Simulation summary

compound; space group; functional; calculated band gap Eg [eV]
Sr2SeBr2; P-3m1, No. 164; r2SCAN+rVV10; 3.79
RuP3; P-1; HSE06; 1.97